Within PBEsol on HSE06 geometries, Sr on Hf's site next to interstitial Cu in monoclinic HfO2 in P21/c (charge +2, spin 1/2, about C1 symmetry, nucleus: Hf with 7 O at 2.01 to 2.45 Å, 2.04 Å from the atom with the most spin) is found to have an integrated spin magnetization in the atom's Voronoi volume of -0.010 electrons.